Compound; Space group; Case; Functional; Remark; Result
zinc-blende BP; F-43m; In on B's site, neutral; HSE06 (partly with r2SCAN force constants) + T-matrix and Boltzmann transport; "the same calculation in r2SCAN missed its lab check; from a small supercell, whose images affect the defect strongly"; "defect density threshold for 10% suppression of κph at T = 300 K 1.3e+18 cm⁻³; defect density threshold for 50% suppression of κph at T = 300 K 2.6e+19 cm⁻³"
4H-CSi; -; point defect Sc_Si, 4H polytype, quasicubic silicon site, -1 charge state, without phonon-electron scattering, orientational average; HSE06 (partly with r2SCAN force constants) + T-matrix and Boltzmann transport; "the same calculation in r2SCAN missed its lab check on dopants that give free carriers; the defect's scattering is probably a little low; from a small supercell, whose images affect the defect strongly"; "defect density threshold for 10% suppression of κph at T = 300 K 3.5e+18 cm⁻³; defect density threshold for 50% suppression of κph at T = 300 K 8.3e+19 cm⁻³"
zinc-blende GaAs; F-43m; Sc on Ga's site, neutral; r2SCAN + T-matrix and Boltzmann transport; this method missed its lab check; "defect density threshold for 10% suppression of κph at T = 300 K 1.1e+19 cm⁻³; defect density threshold for 50% suppression of κph at T = 300 K 1.9e+20 cm⁻³"
wurtzite ZnO; P63mc; Ni on Zn's site, charge +1, 3 unpaired electrons, no free-carrier scattering, averaged over directions; HSE06 (partly with r2SCAN force constants) + T-matrix and Boltzmann transport; "the same calculation in r2SCAN missed its lab check on dopants that give free carriers; the defect's scattering is probably a little low; leaves out scattering by the defect's spin or reorientation"; defect density threshold for 10% suppression of κph at T = 300 K 1.3e+20 cm⁻³
β-N₄Si₃; -; point defect Mg_Si, q = -2, w/o free-carrier scattering, directional avg.; HSE06 (partly with r2SCAN force constants) + T-matrix and Boltzmann transport; "the same calculation in r2SCAN missed its lab check on dopants that give free carriers; the defect's scattering is probably a little low; this method makes the pure crystal's conductivity far too high; a defect's relative effect may be much too large"; "defect density threshold for 10% suppression of κph at T = 300 K 7.2e+18 cm⁻³; defect density threshold for 50% suppression of κph at T = 300 K 1.1e+20 cm⁻³"
diamond (C); -; point defect Hf_C, neutral charge state; PBEsol (partly with r2SCAN force constants) + T-matrix and Boltzmann transport; "the same calculation in r2SCAN missed its lab check; from a small supercell, whose images affect the defect strongly"; "defect density threshold for 10% suppression of κph at T = 300 K 8.2e+17 cm⁻³; defect density threshold for 50% suppression of κph at T = 300 K 1.2e+19 cm⁻³"
α-GaN; -; point defect Hᵢ, q = +1, w/o free-carrier scattering, directional avg.; PBEsol (partly with r2SCAN force constants) + T-matrix and Boltzmann transport; "the same calculation in r2SCAN missed its lab check on dopants that give free carriers; the defect's scattering is probably a little low; rough, as an atom is too loosely held to be harmonic"; "defect density threshold for 10% suppression of κph at T = 300 K 2.3e+18 cm⁻³; defect density threshold for 50% suppression of κph at T = 300 K 5.5e+19 cm⁻³"
c-BN; -; point defect Ga_B, neutral charge state; HSE06 (partly with r2SCAN force constants) + T-matrix and Boltzmann transport; the same calculation in r2SCAN missed its lab check; "defect density threshold for 10% suppression of κph at T = 300 K 2.9e+18 cm⁻³; defect density threshold for 50% suppression of κph at T = 300 K 6.1e+19 cm⁻³"
bixbyite In2O3; Ia-3; interstitial Fe, charge +3, 5 unpaired electrons, no free-carrier scattering; r2SCAN + T-matrix and Boltzmann transport; "this method missed its lab check on dopants that give free carriers; the defect's scattering is probably a little low; leaves out scattering by the defect's spin or reorientation"; "defect density threshold for 10% suppression of κph at T = 300 K 5.3e+18 cm⁻³; defect density threshold for 50% suppression of κph at T = 300 K 9.8e+19 cm⁻³"
alpha-Al₂O₃; R3̄c; point defect Mo_Al, q = +3, w/o free-carrier scattering, directional avg.; HSE06 (partly with r2SCAN force constants) + T-matrix and Boltzmann transport; "the same calculation in r2SCAN missed its lab check on dopants that give free carriers; the defect's scattering is probably a little low; may not be converged in the phonon mesh"; "defect density threshold for 10% suppression of κph at T = 300 K 1.7e+19 cm⁻³; defect density threshold for 50% suppression of κph at T = 300 K 2.7e+20 cm⁻³"
MgO; Fm-3m; H on O's site, charge +1, no free-carrier scattering; HSE06 (partly with r2SCAN force constants) + T-matrix and Boltzmann transport; "the same calculation in r2SCAN missed its lab check on dopants that give free carriers; the defect's scattering is probably a little low"; defect density threshold for 10% suppression of κph at T = 300 K 1e+20 cm⁻³
rhombohedral GaInO₄Zn; R3m; point defect Au_In, ordered structure, charge state +2, phonon-carrier scattering neglected, directionally averaged; r2SCAN + T-matrix and Boltzmann transport; "this method missed its lab check on dopants that give free carriers; the defect's scattering is probably a little low; the change in the bonds probably reaches beyond the atoms calculated; the real, disordered material conducts heat much less well"; defect density threshold for 10% suppression of κph at T = 300 K 5.6e+19 cm⁻³